Simulation summary

According to LAK on r2SCAN geometries, a Zn atom (bonded to 4 O at 1.93 to 2.09 Å) in amorphous gallium zinc oxide with an atomic Ga:Zn ratio of 1:2 (non-defective cell, melt-quench realization 4) (remark: such values missed their lab check; a learned potential made the glass) has a QCC C_Q for Zn-67 of 37.8 MHz. According to CCSD(T)//ωB97X-D3(BJ), the gas-phase dissociative ionization e⁻ + GeCl3(SMe) → GeCl3 + SMe⁺ (rearranged) + 2 e⁻ (remark: not checked against measurements) has a 0 K thermochemical threshold energy of 11.01 eV. At the r2SCAN level, vacancy-mediated migration of Ni in RhAl (space group Pm3̄m) (replacing rhodium, with a rhodium-site vacancy as its partner) shows a Bader charge of Ni in the lowest-energy configuration of -1.65 e, a magnetic moment of Ni in the lowest-energy state of 0 μ_B, a ΔV_rel (ground state) of -6.6 Å3, a shortest Ni-Al distance in the lowest-energy state of 2.52 Å and a shortest Ni-Rh distance in the lowest-energy state of 2.91 Å. At the DD-PBE0 level, Cl_O in a-Ga₂O₃ (in place of an O atom that had three Ga nearest neighbors at 1.81, 1.89 and 1.90 Å) (remark: a learned potential made the glass; not checked against measurements; one site in one model; includes a lasting rearrangement of the glass) shows a Fermi level, counted upwards from the conduction band minimum, at which the ion takes two electrons and parts into a neutral O vacancy and a distant ion (charge +1) of -0.83 eV. According to r2SCAN+rVV10//rev-vdW-DF2, the reaction Ni(CH2CHCH2)(Cp)* + H* → Ni(CH2CHCH2)* + CpH* on Al-terminated NiAl(100) (remark: this method puts whole depositions too far uphill) has a reaction energy relative to isolated adsorbed species, without coadsorbate interactions of -1.12 eV. According to r2SCAN, interstitially incorporated Ge in H-containing amorphous SiBCN (8% H) (in the +2 charge state, mean over the most stable site of each cell) (remark: the glass is a bond-switching model; the guest binds to a flaw of the glass in some cells) has a Bader charge of Ge of 1.04 e and a total spin moment of the cell of 0.0 μ_B. According to HSE06 on r2SCAN geometries, a Zn atom (bonded to 4 O; 3.24 Å from the defect) at an O vacancy with one H 3.9 Å away (charge -1; as H on metal; the missing O was bonded to 3 Ga; the metals nearest to the vacant site are Ga at 1.3 Å, Ga at 1.5 Å, Zn at 1.8 Å, Zn at 3.2 Å and Zn at 3.3 Å) in amorphous Ga-Zn oxide (Ga:Zn = 1:1) (remark: such values missed their lab check; a learned potential made the glass; metals trap two of the electrons) has a QCC C_Q for Zn-67 of 24.2 MHz. According to PBE0-D3(BJ)/SMD//B3LYP-D4, the aqueous cleavage of the Si-H bond of Si(SiH3)3-H (a cluster model of silicon) by OH⁻ (no further explicit waters, etchant at 1 mol/L, associative path) (remark: this method missed its lab check; with so few waters the separated reactants lie too high, so the etchant seems too reactive) has a free energy of the pre-reaction complex with respect to the isolated reactants at 25 °C of 17.7 kJ/mol, a G_rel of the intermediate (adduct, 25 °C, separated reactants as reference) of -17.2 kJ/mol, a ΔG(TS2, Si–H cleavage + H transfer) vs. separated reactants at 25 °C of 27.8 kJ/mol and a G(product complex) − G(separated reactants) at 25 °C of -66.9 kJ/mol. At the HSE06 on r2SCAN geometries level, Cl_O-doped Zn₂SnO₄ (P₄₁₂₂) at 3.12% site fraction, 1.5×10²¹ Cl/cm³ (supercell with periodic neutral dopants, first shell 3 Zn and 1 Sn, lattice vectors of the undoped host (r2SCAN), local symmetry 1, scalar-relativistic (no SOC)) (remark: not checked against measurements) shows a free-electron density normalized to the dopant density (n/N_dop) of 1 and a calculated Eg (undoped host) of 3.226 eV. At the DD-r2SCAN level, a Hᵢ center in rhombohedral LaAlO₃ (μ_tot(q = 0) = 1 μB, μ_tot(q = -1) = 0 μB) (remark: one charge is never the lowest (negative U); one vibration describes it poorly; such barriers missed their lab check, and real ones can be far lower) shows a Marcus barrier for electron capture in charge state 0 of 0.08 eV. According to optB88-vdW//rev-vdW-DF2, dissociation of adsorbed SiH₃CH₃ into SiH₂CH₃* and H* on the Ni/Si-terminated (111) surface of NiSi at a Cp precoverage of 1.9 nm⁻² (1.54 nm² surface supercell) (remark: the same calculation in rev-vdW-DF2 missed its lab check on clean surfaces' barriers; an adsorbed state may be short-lived) has an activation barrier relative to the adsorbed reactant of 0.37 eV. According to DD-r2SCAN, an Oᵢ center in polar orthorhombic HfO₂ (space group Pca2₁) (μ_tot(q = +1) = 1 μB, μ_tot(q = 0) = 0 μB) (remark: one charge is never the lowest (negative U); such values missed their lab check) has a structural relaxation energy of the q = +1 state from the atomic positions of the q = 0 state of 1.14 eV, a dimensionless Huang–Rhys coupling constant S for the defect relaxing in charge state +1 from its charge 0 geometry of 33, a ħω_eff, charge state q = +1, along the +1/0 configuration coordinate of 29 meV, a structural relaxation energy of the q = 0 state from the atomic positions of the q = +1 state of 1.41 eV, a dimensionless Huang–Rhys coupling constant S for the defect relaxing in charge state 0 from its charge +1 geometry of 40 and a ħω_eff, charge state q = 0, along the +1/0 configuration coordinate of 31 meV. According to r2SCAN, an O atom (bonded to 3 In and 1 Zn; 3.81 Å from the defect) at an O vacancy holding two H (charge +2; as one H on metal and a hydroxyl; the missing O was bonded to 2 In and 1 Zn; nearest metals Zn at 1.8 Å, In at 2.2 Å, In at 2.5 Å, In at 3.4 Å and In at 3.4 Å) in amorphous indium zinc oxide with an atomic In:Zn ratio of 5:1 (remark: such values missed their lab check; a learned potential made the glass) has a C_Q(¹⁷O) of 3.26 MHz and an EFG asymmetry parameter η of 0.89. According to HSE06 on r2SCAN geometries, a Ga atom (bonded to 5 O; 3.52 Å from the defect) at an O vacancy (charge +2; the missing O was bonded to 3 In and 1 Ga; nearest metals In at 2.3 Å, Ga at 2.4 Å, In at 2.5 Å, In at 3.2 Å and Ga at 3.5 Å) in amorphous indium gallium oxide with an atomic In:Ga ratio of 2:1 (remark: such values missed their lab check; a learned potential made the glass) has a gallium-71 quadrupolar coupling C_Q of 15.0 MHz. At the r2SCAN+rVV10 level, antipolar orthorhombic (Pbca) ZrO2 with Be on 3.12% of the cation sites and compensating vacancies on 1.56% of the O sites (clamped to the polar phase's (111) plane at 0% biaxial strain, in its own lowest orientation, one quasi-random Zr31BeO63 cell) shows a cell volume per cation of 33.87 Å3 and a mean biaxial stress (tension positive) of 1.8 GPa. According to PBEsol ΔSCF on r2SCAN geometries, As on N's site next to Be on Ga's site in wurtzite GaN (space group P63mc) (charge +1, atom: As with 1 Be at 2.21 Å, 1 N at 2.22 Å and 3 Ga at 2.30 to 2.50 Å, part of the defect) (remark: such values missed their lab check; less sure, as charge may have moved towards the hole) has an As 3d XPS chemical shift vs. As on the Ga site (q = +2) of -3.33 eV.